Simulation summary

Crystal; Case; Functional; Remark; ¹H isotropic hyperfine coupling constant [MHz]; Axial component b of the ¹H hyperfine tensor (with A∥ = a + 2b) [MHz]; N↑ − N↓ in the atom's Voronoi cell [electrons]
zircon-type HfO4Si; F_O–H_i pair, charge +1, spin 1/2, about C1 symmetry, nucleus: H with 2 O at 1.82 to 2.06 Å, 1 Si at 1.98 Å and 1 F at 2.01 Å, part of the defect and with the most spin; DD-PBE0 on HSE06 geometries; this charge is never the stable one; 1230; 4.98; 0.637
rutile (O2Ti); Al_Ti–H_i pair, charge +1, spin 1/2, about C1 symmetry, nucleus: H with 1 O at 0.98 Å, part of the defect, 2.89 Å from the atom with the most spin; DD-PBE0 on HSE06 geometries; -; 0.27; 2.47; 0.000